## TiAu$_2$Cu (P4/mmm), (110) face, 8.4 Å film
EAM (force field) results
surface energy σ: 1.21 J/m²

## Pt3Si (C2/m), (010) surface, 7.8 Å film
PET-OMat-S (machine-learned potential) results
surface energy σ: 1.51 J/m²

## Co$_3$Ni$_2$Ag (P$\bar{6}$m2), (11$\bar{2}$0) face, 6.4 Å film
r²SCAN results
surface energy σ: 1.84 J/m²

## SrMg$_2$Sn$_2$ (P4/nmm), (100) face, 4.7 Å film
HISS+SOC results
remark: doubtful: it includes the strain energy of another functional's geometry
surface energy σ: 0.60 J/m²

## MgTaRuIr (F$\bar{4}$3m), (110) face, 19.8 Å film
DFT-LDA results
remark: doubtful: it includes the strain energy of another functional's geometry
surface energy σ: 2.77 J/m²

## RhZn$_2$Ga (P6$_3$/mmc), (0001) face, 7.9 Å film
GGA-PBEsol results
surface energy σ: 1.18 J/m²

## ZrAu$_2$Ga (Fm$\bar{3}$m), (110) face, 4.6 Å film
GGA-PBEsol results
surface energy σ: 1.19 J/m²

## Nb$_2$Fe (I4/mcm), (100) face, 9.0 Å film
MEAM (force field) results
surface energy σ: 1.99 J/m²

## Gd$_2$B$_3$C$_2$ (Cmmm), (010) face, 20.5 Å film
HSE results
remark: doubtful: it includes the strain energy of another functional's geometry
surface energy σ: 3.21 J/m²

## PuSi (Pnma), (001) surface, 8.4 Å film
r²SCAN results
remark: doubtful: it includes the strain energy of another functional's geometry
surface energy σ: 1.39 J/m²

## ordered In$_{0.75}$Al$_{0.25}$Sb (P3m1), (11$\bar{2}$0) face, 11.3 Å film
r2SCAN+rVV10 results
surface energy σ: 0.50 J/m²

## Sc$_2$RuCo (Fm$\bar{3}$m), (110) face, 4.4 Å film
r²SCAN results
surface energy σ: 1.79 J/m²

## YZn$_2$Ge$_2$ (Cmcm), (001) face, 4.0 Å film
mBEEF results
remark: doubtful: it includes the strain energy of another functional's geometry
surface energy σ: 0.83 J/m²

## Zr$_2$AgAl (I4/mmm), (100) face, 4.3 Å film
EAM (force field) results
surface energy σ: 1.40 J/m²

## Y2V2O7 (C2/m), (110) surface, 16.0 Å film
r²SCAN results
surface energy σ: 1.01 J/m²

## La$_3$Rh$_2$AgIn$_3$ (P$\bar{6}$2m), (10$\bar{1}$0) face, 13.1 Å film
GGA-PBEsol results
surface energy σ: 1.10 J/m²

## ScNi2Al (Fm-3m), (110) surface, 8.5 Å film
r²SCAN results
surface energy σ: 1.60 J/m²

## In$_3$PAs$_2$ (P$\bar{3}$m1), (10$\bar{1}$0) face, 10.2 Å film
HISS results
remark: doubtful: it includes the strain energy of another functional's geometry
surface energy σ: 0.70 J/m²

## In$_3$Cu$_2$Co$_2$Sb$_3$ (P3m1), (11$\bar{2}$0) face, 4.1 Å film
HSE results
remark: doubtful: it includes the strain energy of another functional's geometry
surface energy σ: 0.75 J/m²

## Ta$_2$Nb$_2$CN$_3$ (P$\bar{3}$m1), (11$\bar{2}$0) face, 6.1 Å film
GGA-PBEsol results
surface energy σ: 2.69 J/m²

## MnIr2Ni6 (P-1), (001) surface, 21.6 Å film
r2SCAN+rVV10 results
remark: not the ground state; doubtful: it includes the strain energy of another functional's geometry
surface energy σ: 2.83 J/m²

## VMnCoSi (F$\bar{4}$3m), (110) face, 5.9 Å film
optPBE-vdW results
remark: doubtful: it includes the strain energy of another functional's geometry
surface energy σ: 2.31 J/m²

## Ba$_2$Cu$_4$Zn$_5$ (C2/m), (100) face, 15.3 Å film
SevenNet-l3i5 (machine-learned potential) results
surface energy σ: 0.78 J/m²

## Ca$_3$Ag$_2$Zn (Cmmm), (100) face, 12.8 Å film
r²SCAN results
remark: doubtful: it includes the strain energy of another functional's geometry
surface energy σ: 0.66 J/m²

## SrCaPtAu (F$\bar{4}$3m), (110) face, 5.1 Å film
TM results
remark: doubtful: it includes the strain energy of another functional's geometry
surface energy σ: 0.68 J/m²

## PtAgO$_2$ (C2/m), (010) face, 7.7 Å film
optB86b-vdW results
remark: doubtful: it includes the strain energy of another functional's geometry
surface energy σ: 1.84 J/m²

## HfCoSi (Pnma), (010) face, 9.5 Å film
GGA-PBEsol results
surface energy σ: 2.77 J/m²

## Rb$_2$PdH$_2$ (I4/mmm), (001) face, 6.3 Å film
r2SCAN+rVV10+SOC results
surface energy σ: 0.17 J/m²

## Co$_2$PdNi$_4$ (R$\bar{3}$m), (11$\bar{2}$0) face, 3.8 Å film
r2SCAN+rVV10 results
remark: doubtful: it includes the strain energy of another functional's geometry
surface energy σ: 2.48 J/m²

## CoCr$_2$Se$_4$ (C2/m), (110) face, 10.2 Å film
r2SCAN+rVV10 results
remark: doubtful: it includes the strain energy of another functional's geometry
surface energy σ: 0.96 J/m²

## LaPd$_8$In$_2$ (P$\bar{1}$), (010) face, 12.3 Å film
GGA-PBEsol results
surface energy σ: 1.44 J/m²

## V$_2$Pd (P4/nmm), (100) face, 4.4 Å film
DFT-LDA results
remark: doubtful: it includes the strain energy of another functional's geometry
surface energy σ: 2.76 J/m²